InGaZnO$_4$ with an amorphous structure, Ga atom (bonded to 5 O; 3.59 Å from the defect) at an O vacancy holding one H (charge +1; as H on metal; the missing O was bonded to 1 In, 2 Ga and 1 Zn; nearest metals Zn at 2.0 Å, Ga at 2.2 Å, In at 2.3 Å, Zn at 3.3 Å and Ga at 3.4 Å) | LAK on r²SCAN geometries (remark: such values missed their lab check; a learned potential made the glass; includes a lasting rearrangement of the glass) | C_Q(⁷¹Ga) 15.6 MHz